r²SCAN run on amorphous In-Zn-O with In:Zn = 2:1, In atom (neighbours O at 2.08, 2.15, 2.19, 2.25 and 2.61 Å; H at 1.82 Å; nearest metal In at 3.04 Å; 1.82 Å from the defect) at interstitial H (charge -1; as H on metal; nearest metals In at 1.8 Å, In at 1.9 Å, Zn at 2.6 Å, In at 3.2 Å and Zn at 3.5 Å) (remark: such values missed their lab check, which had only other elements; a learned potential made the glass; usually not the lowest form at this charge) finished: ¹¹⁵In NMR quadrupolar coupling parameter C_Q = 319 MHz, quadrupole asymmetry parameter η = 0.17
r²SCAN run on amorphous In-Zn-O with In:Zn = 5:1, In atom (bonded to 5 O at 2.06 to 2.25 Å), defect-free, quenched sample 4 (remark: such values missed their lab check, which had only other elements; a learned potential made the glass) finished: ¹¹⁵In NMR quadrupolar coupling parameter C_Q = -235 MHz, quadrupole asymmetry parameter η = 0.40